Simulation summary

## C3Nb2V2 (C2/m)
DFT-PBEsol results
electronic density of states near the Fermi level (within about 0.4 eV): 0.494 states/eV per atom

## AlIr4La2Sn3 (P-4m2), aluminum-site cadmium (CdAl), 1 in every 4 substituted
r²SCAN+SOC results
electronic density of states near the Fermi level (within about 0.4 eV): 0.562 states/eV per atom

## As2MgZr2 (P4/mbm), zirconium-site scandium (ScZr), 1 in every 12 substituted
DFT-HSE06 results
electronic density of states near the Fermi level (within about 0.4 eV): 0.299 states/eV per atom

## AlC2Nb2W (P63mc), aluminum-site iron (FeAl), 1 in every 8 substituted
r²SCAN+rVV10 results
electronic density of states near the Fermi level (within about 0.4 eV): 0.347 states/eV per atom
spin polarization near E_F: -6.27 %
total magnetization of the cell: 2.919 μ_B
maximum atom-resolved spin moment: 3.059 μ_B